We ran LC-ωPBE-D3(BJ)/SMD//B3LYP-D4 on the SiH2(SiH3)–Br + HF reaction in water (Si–Br cleavage, cluster model of Si following a halogen etch) (1 M etchant, 3 more waters treated explicitly, associative channel) (remark: this method missed its lab check) and found that its Gibbs energy of the reactant complex relative to the separated reactants (25 °C) is 31.9 kJ/mol, its Gibbs energy of the intermediate relative to the separated reactants (adduct, 25 °C) is 4.1 kJ/mol and its Gibbs energy of the product complex relative to the separated reactants (25 °C) is -14.7 kJ/mol.